DFT results

PBEsol run on Cl2LiNa in P4/mmm (remark: doubtful: it includes the strain energy of another functional's geometry) finished: energy of mixing from NaCl and LiCl in the Fm-3m structure = 38.78 meV/atom